At the SevenNet-0 (machine-learned potential) level, trigonal CdMnS2 (P3m1) (remark: not the ground state; without LO-TO splitting) shows an ω_max(Γ) of 277 1/cm.
At the GGA-PBE level, orthorhombic GeSbScSe4 (Cmme) shows a formation enthalpy of -0.64 eV per atom.